Calculated properties

With r²SCAN, we obtain for HfTa₃Ir₄Sn₄ (P4̄3m, no. 215) a shear modulus of 62 GPa and a Young's modulus of 169 GPa. Calculations on the (310) surface of Sc3CdC (Pm-3m) with r²SCAN yield a surface energy of 1.59 J/m2. Calculations on Pr4Cu4O11 (P2/m) with r²SCAN+U (remark: 4f moments left out) yield a net magnetic moment of 0.00 μB/atom. With r²SCAN+rVV10, we obtain for the (0001) surface plane of BSe (boron monoselenide) (R3m, no. 160) a surface energy of 0.15 J/m2. Calculations on the (110) surface plane of zinc-blende indium(III) nitride with r²SCAN yield an ionization energy of 5.27 eV. With r²SCAN+U, we obtain for Mg2Ni4SiO8 (I4/mmm) a calculated band gap of 3.47 eV. With r²SCAN, we obtain for Y₄As₃Se (I4/mmm, no. 139) a root-mean-square Fermi velocity of 8.11 10⁵ m/s. With r²SCANh, we obtain for Cu₂SiSe₃ (Cc, no. 9) a net magnetic moment of 0.00 μB/atom. Calculations on Mg6Se5S (C2/m) with Boltzmann equation in r²SCAN yield a ratio of the best direction's lattice thermal conductivity to the worst's at 300 K by the Boltzmann equation in r2SCAN of 1.22, a lattice thermal conductivity in its worst direction at 300 K by the Boltzmann equation in r2SCAN of 4.69 W/(m K), a mean width of the phonons, as a share of their frequency, in r2SCAN at 300 K of 3.2 % and a mean lattice thermal conductivity in r2SCAN at 300 K of 5.13 W/(m K). With r²SCAN, we obtain for MgCu5Cd4 (P4/m) a volume of 15.5 Å³/atom. Calculations on chalcopyrite ZnGeAs2 (I-42d) with r²SCAN+rVV10 yield a shear modulus of 44 GPa and a Young's modulus of 110 GPa. With r²SCAN+rVV10, we obtain for Sr₂RuC₁₈H₁₈Br₄Cl₂ (P1̄, no. 2) a formation energy of -0.43 eV/atom. Calculations on Ge₂AsSe (R3̄m, no. 166) with r²SCAN yield a volume of 20.5 Å³/atom. With r²SCAN, we obtain for Zr₂CN (I4₁/amd, no. 141) a density of 6.89 g/cm³, an energy above competing phases of -11 meV/atom, a cohesive energy of 7.48 eV/atom and a states at Fermi level of 0.22 per eV per atom. With the Boltzmann equation for a metal (r²SCAN, scaled by Ziman's formula, with PBEsol's spin-orbit correction), we obtain for Ta3BC2 (P-3m1) (spin-orbit: if heavy) a phonon-limited resistivity at 77 K by Ziman's formula in r2SCAN, with any correction for spin-orbit coupling of 3.14 μΩ cm. With r²SCAN, we obtain for Ni2ZnIn (Fm-3m) (spin-orbit: if heavy) a logarithmic mean energy of the phonons that couple in r2SCAN, with any correction for spin-orbit coupling of 7.9 meV and a product of λ and the phonons' mean square energy of 67 meV². Calculations on PdBi₃ (Pnma, no. 62) with r²SCAN+rVV10 yield a volume of 27.4 Å³/atom. With r²SCAN, we obtain for the (101̄0) surface plane of Ti₂MoC₃ (P6₃/mmc, no. 194) a surface energy of 2.67 J/m2. With r²SCAN+U, we obtain for Y2Cu12MgO16 (Fm-3) a largest atomic moment of 0.60 μB, a magnetisation of 0.00 T and a lead of parallel spins over the best other order of -63 meV per magnetic atom. Calculations on LiCaTiTaO₆ (R3, no. 146) with Meep, on r²SCAN with the gap of HSE06 yield an efficiency of a flat lens's zone at 365 nm of 76 %. With r²SCAN, we obtain for PtSe (P42/m) a volume of 19.9 Å³/atom. Calculations on GeSb2PTeI3 (R3m) with rev-vdW-DF2 yield a net magnetic moment of 0.00 μB/atom. With HSE06, we obtain for Cu₃Sc₂GaO₆ (P6₃/mcm, no. 193) a highest vibration at Γ, without the longitudinal shift, in HSE06 of 752 cm⁻¹, a strength of the strongest infrared line in HSE06 of 5348 km/mol per formula unit, a strength per volume of all the infrared lines in HSE06 of 54.23 km/mol per Å³, a share of the strongest infrared line in the strength of all, in HSE06 of 67 % and a frequency of the strongest infrared line in HSE06 of 355 cm⁻¹. With r²SCAN, we obtain for LiGeB₆ (Cmce, no. 64) a calculated band gap of 2.14 eV.